First-principles data

We ran r²SCAN's bands fitted to HSE06's (with spin-orbit coupling) on Sc2MoO6 (P42/mnm) and found that its HSE06+SOC band gap of the bands used is 3.07 eV.
We ran r²SCAN's bands fitted to HSE06's (with spin-orbit coupling) on In4S3 (Pnnm) (temperature: 300, bands: hse06, carriers: holes, doping: 19) and found that its HSE06+SOC band gap of the bands used is 1.03 eV.
We ran r²SCAN's bands fitted to HSE06's (with spin-orbit coupling) on BaIn<sub>2</sub>Te<sub>4</sub> (Cccm, No. 66) and found that its HSE06+SOC band gap of the bands used is 1.40 eV.
When Mg<sub>2</sub>Cd<sub>3</sub>TeS<sub>4</sub> (Cmc2<sub>1</sub>, No. 36) (temperature: 900, bands: hse06, carriers: electrons, doping: 19) is calculated with r²SCAN's bands fitted to HSE06's (with spin-orbit coupling), the HSE06+SOC band gap of the bands used is 2.35 eV.
We ran r²SCAN's bands fitted to HSE06's (with spin-orbit coupling) on orthorhombic magnesium silicon nitride and found that its HSE06+SOC band gap of the bands used is 5.56 eV.
We ran r²SCAN's bands fitted to HSE06's (with spin-orbit coupling) on Na<sub>5</sub>AgI<sub>4</sub> (I4/mmm, No. 139) and found that its HSE06+SOC band gap of the bands used is 1.43 eV.
When LiZn2InS4 (I-42m) is calculated with r²SCAN's bands fitted to HSE06's (with spin-orbit coupling), the HSE06+SOC band gap of the bands used is 3.35 eV.
When AlSb (F-43m) is calculated with r²SCAN's bands fitted to HSE06's (with spin-orbit coupling), the HSE06+SOC band gap of the bands used is 1.55 eV.